Calculated properties

β-Si3N4(0001) with 6.0 NH2 and 6.0 NH per nm², reaction N-H* + HfCl4 → N-HfCl3* + HCl (first ligand exchange), 1.50 nm² cell by HSE06-D3(BJ)//r2SCAN+rVV10 (remark: r2SCAN+rVV10 missed its lab check on barriers; a higher saddle may lie on the way; a lower path may exist; the path ends above the lowest product, and the step's own rise may be far lower) => maximum uphill energy along the full pathway through desorption, from any state to any later one 1.12 eV
α-cristobalite SiO₂(101) with single silanols (one OH per surface Si) at 4.9 per nm², reaction O-AlMeCl* + OH → O-AlMe(OH)* + Cl (ligand's substitution by a radical; following O-H* + AlMe2Cl → O-AlMeCl* + CH4; the grafted Al is bonded to one O and one OH of the surface), 1.63 nm² slab cell by HSE06-D3(BJ)//r2SCAN+rVV10 (remark: not checked against measurements; no saddle was found) => maximum uphill energy along the full pathway through desorption, from any state to any later one 0.42 eV
MgF2(110), ligand transfer F* + SiHCl(CH3)2 → H* + SiFCl(CH3)2, which hands H to a top Mg atom (originally bonded to 5 F), 1.58 nm² cell by rev-vdW-DF2//r2SCAN+rVV10 (remark: r2SCAN+rVV10 missed its lab check on barriers; a lower path may exist; the barrier may be largely the molecule's release from another site; the ligand ends on another atom) => effective activation energy Ea,eff (largest uphill climb from any state to a later one, desorption included) 1.78 eV
α-AlF₃(01-12) at the hexacoordinated surface site, ligand transfer F* + SiHCl(CH3)2 → Cl* + SiHF(CH3)2, which hands Cl to a top Al atom (originally bonded to 6 F), lateral cell area of 1.92 nm² by rev-vdW-DF2//r2SCAN+rVV10 (remark: r2SCAN+rVV10 missed its lab check on barriers; a lower path may exist; a more strongly bound state lies off this path; the barrier may be largely the molecule's release from another site; the saddle may be that of another motion) => effective activation energy Ea,eff (largest uphill climb from any state to a later one, desorption included) 1.34 eV
nitrogen ingress at the stepped (10-15) face of ruthenium, weakest-bound atom of a 9.9 atoms/nm² N adlayer (10 per supercell), from its preferred adsorption site to its preferred subsurface site in the top 2.15 Å, others still adsorbed by rev-vdW-DF2 (remark: not checked against measurements; metastable, as a structure with two adatoms bonded lies lower; the saddle leads to a state with another adatom moved) => overall activation energy (no ZPE) 1.57 eV